Calculated properties

K4AgTeS2(110) surface [C2] was studied in DFT (r2SCAN), where its surface energy equals 0.27 J/m2. Ta3CoB3(023) surface [Cmcm] was studied in DFT (r2SCAN), where its surface energy equals 3.66 J/m2. La4SbO4I(101) surface [P2/m] was studied in r2SCAN+D4, where its surface energy equals 0.68 J/m2. The (10-11) surface of Nb15Al3Sn2 [R32] was studied in DFT (r2SCAN), where its surface energy equals 2.12 J/m2. Co3B(130) surface [Cmcm] was studied in DFT (r2SCAN), where its surface energy equals 2.48 J/m2. Within DFT (r2SCAN), Mg2VRh5B2(100) surface [P4/mbm] is found to have a surface energy of 2.15 J/m2. Nb12MoSn3(011) surface [Pmmm] was studied in DFT (r2SCAN), where its surface energy equals 2.27 J/m2. Nb3Mn3BeSi2(10-10) surface [P-62m] was studied in DFT (r2SCAN), where its surface energy equals 2.69 J/m2. The (100) surface of Li5BO4 [Pbca] was studied in DFT (r2SCAN), where its surface energy equals 1.03 J/m2. The (110) surface of Ga2SnTe [I-42d] was studied in r2SCAN+rVV10, where its surface energy equals 0.61 J/m2. Within DFT (r2SCAN), SrPdSi(221) surface [P213] is found to have a surface energy of 1.13 J/m2. LiAgTi2N2S2(110) surface [Pmm2] was studied in DFT (r2SCAN) (remark: perhaps lowered by a distortion), where its surface energy equals 2.13 J/m2. AgInSn2As4(100) surface [I-4] was studied in r2SCAN+rVV10, where its surface energy equals 0.68 J/m2. Within DFT (r2SCAN), alpha-Ge3N4(10-11) surface (remark: may be polar) is found to have a surface energy of 2.23 J/m2. CaPd3Ti4O12(110) surface [Im-3] was studied in DFT (r2SCAN), where its surface energy equals 1.15 J/m2. MnFe2(110) surface [I4/mmm] was studied in DFT (r2SCAN), where its surface energy equals 2.08 J/m2. Mg2TiNbO5N(111) surface [P1] was studied in DFT (r2SCAN), where its surface energy equals 1.10 J/m2. Within DFT (r2SCAN), pyrochlore Ca2Ru2O7(110) surface is found to have a surface energy of 1.32 J/m2. Na2HgSn(0001) surface [P63/mmc] was studied in r2SCAN+rVV10, where its surface energy equals 0.31 J/m2. Sc2Co3Si(0001) surface [P63/mmc] (without spin polarization) was studied in DFT (PBEsol), where its surface energy equals 2.34 J/m2. Ni3Pd4Ga(321) surface [Im-3m] (without spin polarization) was studied in DFT (PBEsol), where its surface energy equals 1.97 J/m2. The (100) surface of Sc2Co2In [P4/mbm] was studied in DFT (r2SCAN), where its surface energy equals 1.51 J/m2. Within r2SCAN+rVV10, the (0001) surface of As2TeSe2 [R-3m] is found to have a surface energy of 0.21 J/m2. Within DFT (r2SCAN), Mn2CuGa(100) surface [Fm-3m] is found to have a surface energy of 1.75 J/m2. L10 MnPt(102) surface was studied in DFT (r2SCAN), where its surface energy equals 2.07 J/m2. Si2B11P(100) surface [Cm] was studied in DFT (r2SCAN) (remark: may be polar), where its surface energy equals 2.88 J/m2. Within DFT (r2SCAN), CrRu3O8(100) surface [Cmmm] is found to have a surface energy of 1.10 J/m2. Within DFT (r2SCAN), Cs3Hg2SnBi(30-4) surface [P21/m] is found to have a surface energy of 0.17 J/m2. Within DFT (r2SCAN), MnFe8(310) surface [I4/mmm] is found to have a surface energy of 2.42 J/m2. The (114) surface of WPt3 [I4/mmm] was studied in DFT (r2SCAN), where its surface energy equals 2.34 J/m2. The (10-11) surface of MnRuSi [P-62m] was studied in DFT (r2SCAN), where its surface energy equals 2.11 J/m2. Within DFT (PBEsol), LiSi2B(201) surface [P42/nmc] is found to have a surface energy of 1.60 J/m2.